At the DFT-PBEsol level, Ga$_{3}$Al$_{3}$As$_{5}$P [Cm] shows an electron effective mass of 0.08 mₑ.
According to DFT-PBEsol, ordered SnS$_{1.5}$Se$_{0.5}$ [R$\bar{3}$m] has a length of lattice vector a of 7.468 angstrom, a cell length c of 17.86 angstrom, a ρ$_{calc}$ of 4.766 g/cm^3, a mean nearest-neighbour distance of 2.597 angstrom and an average distance between Se and its 3 nearest neighbours of 2.697 angstrom.
According to DFT (LDA), the (100) surface plane of NaLaCd$_{4}$P$_{4}$ [P2/m] (21.0 Å thick) has an ionization potential (IP) of 4.53 eV.
According to DFT-r2SCAN, a sheet of Tl2O has an ionization potential (IP) of 5.01 eV.
At the DFT-PBEsol level, the $\mathrm{V_{Mo}}^{×}$ defect in HfMoN$_{2}$ [P$\bar{6}$m2] (32-atom supercell, elemental reference states) shows an E$_{form}$ of 0.16 eV.
At the DFT-PBE level, Y substituting for Zr in HfZrO4 [P-4m2] (1 in 4) (remark: doubtful: it includes the strain energy of another functional's geometry) shows an energy of substitution of 2.14 eV.
According to DFT-PBEsol, the (110) surface of NiCuAl2 [P4/mmm] (8.3 Å film) has a density of states N(E) averaged over approximately E$_{F}$ ± 0.2 eV of 0.380 states/eV per atom.
At the DFT-PBEsol level, the $\mathrm{Co_{Cu}}$ defect in LaCuGa$_{3}$ [I4mm] (1 of 5 replaced) shows a length of lattice vector a of 4.244 angstrom, a cell length c of 10.29 angstrom, a mean dopant–neighbour distance over the 5 closest atoms of 2.351 angstrom and a volume change per atom of -0.215 %.